DFT results

Mo3Ni20B6 [C2/m], (201) surface, no spin by r²SCAN => surface energy 2.55 J/m²
Ba4MnCu4Al [P2/m], (001) surface by r²SCAN+rVV10 => surface energy 0.32 J/m²